Simulation summary

We ran transition-state theory on r²SCAN+rVV10 on the reaction Si-O + NH3 → Si-NH2 + H-O of one molecule with one Si-O bond in amorphous ZrSiO4 (at one 1.68 Å bond picked for a low product, with the attacked Si bonded to 4 O, and the leaving O to 1 Si and 2 Zr at angles of 101° and 129° to the bond) (remark: not checked against measurements; a learned potential made the glass; other bonds change too; the search is unsure in glasses with a metal; includes the molecule's move from another atom, where it may react more easily; no tunnelling or back reaction) and found that its intrinsic rate constant at 400 °C with the molecule in place at the bond (log10 of the value in s⁻¹) is -6.3 and its intrinsic rate constant at 900 °C with the molecule in place at the bond (log10 of the value in s⁻¹) is 1.7.
When Ni on Sn's site in rutile SnO2 (P42/mnm) (charge -2, spin 1, about D2h symmetry, nucleus: Sn with 6 O at 2.01 to 2.10 Å, 3.14 Å from the atom with the most spin, mean of 2 alike) is calculated with PBEsol on HSE06 geometries (remark: not a gapped ground state in this method; the isotropic part lacks core polarization), the ¹¹⁹Sn isotropic hyperfine parameter is 165 MHz and the anisotropic part (A∥ − a)/2 of the ¹¹⁹Sn hyperfine interaction is 1.61 MHz.
We ran PBEsol on HSE06 geometries on Al replacing Zr paired with Cl replacing O (Al_Zr–Cl_O) in monoclinic ZrO2 (charge -1, spin 1/2, on the O site with 3 Zr at a mean 2.09 Å, about C1 symmetry, nucleus: Zr with 6 O at 2.11 to 2.29 Å and 1 Cl at 2.52 Å, with the most spin) (remark: hardly checked against measurements for such a metal; the orbital term is left out, and may be large; the isotropic part lacks core polarization) and found that its ⁹¹Zr anisotropic hyperfine coupling constant b (A∥ = a + 2b) is -9.06 MHz.
When an O vacancy with added 2 F near the interface of SiO2 on the polar faces of 4H-SiC (5.0 Å into a-SiO2 from interface 1, SiO2/4H-SiC(0001) (Si face)) is calculated with r²SCAN (remark: one site in one model; not checked against measurements), the ΔE_r for passivation at E_F = (E_c + E_v)/2 of 4H-SiC (atoms exchanged with F2 molecules, negative = exothermic) is -9.98 eV and the passivation reaction energy (negative if exothermic) from 2 HF, releasing H2 (Fermi level at mid-gap of 4H-SiC) is -4.35 eV.
We ran r²SCAN on a Zn atom (bonded to 5 O; to 4 O without the defect; 3.55 Å from the defect) at an O vacancy (charge +2; the missing O was bonded to 2 Ga and 2 Zn; nearest metals Zn at 2.1 Å, Ga at 2.2 Å, Ga at 2.5 Å, Zn at 2.6 Å and Zn at 3.1 Å) in amorphous Ga-Zn oxide (Ga:Zn = 1:2) (remark: not checked against measurements; a learned potential made the glass; includes a lasting rearrangement of the glass; without the cell's charged background, about 0.2 eV higher per unit of positive charge; with the core hole its sign may differ) and found that its initial-state zinc 1s core-electron binding energy minus its mean value in the film without defects is -0.22 eV and its initial-state contribution to the Zn 1s binding energy shift, referenced to the same atom with no defect present is 0.00 eV.
When the etch step (*Ge)(*GeH)2GeI + HI(g) → (*GeH)2GeI2 + *GeH (HI breaking the Ge-Ge back bond) on H-covered Ge(110) with one adatom bound to each topmost Ge (1.36 nm² slab model) is calculated with HSE06-D3(BJ)//r²SCAN+rVV10 with a ωB97M-V cluster correction (remark: not checked against measurements; other bonds change too), the ΔE_rxn from isolated reactants to product is -0.26 eV.
We ran RPBE ΔSCF on r²SCAN+rVV10 geometries on an N atom (in C3H10NSi; bonded to H and Si, and to Si of the surface) of reacted SiMe3(NHSiMe3) (split into C3H9Si (on Si) and C3H10NSi (on Si)) on bare, unpassivated NiSi(010) (space group No. 62, Pnma setting, b shortest) (surface concentration Γ = 0.44 nm⁻²) (remark: its lab check passed, but had no case like this; the thin slab distorts; the surface is metastable, as it has a lower form; other products may be lower) and found that its E_B(N 1s) (E_F = 0, calibrated to one experimental line) is 397.24 eV.
We ran LAK on r²SCAN geometries on an In atom (bonded to 6 O at 2.08 to 2.44 Å) in amorphous In-Ga-Zn oxide (In:Ga:Zn = 3:1:1) (defect-free, quenched sample 8) (remark: such values missed their lab check, which had only other elements; a learned potential made the glass) and found that its C_Q(¹¹⁵In) is -135 MHz.